Calculated properties

| Crystal | Space group | Theory | Volume [Å³ per atom] |
|---|---|---|---|
| Ba₂SrZr₃O₉ | P4/mmm | MACE-MPA-0 (machine-learned potential) | 15.2 |
| SnPbGe₃SiN₈ | Pm | PBE | 13.7 |
| ordered WGe₀.₅Si₁.₅ | Aem2 | LDA | 13.5 |
| Li₃Si | Pm3̄m | PET-OMat-S (machine-learned potential) | 15.0 |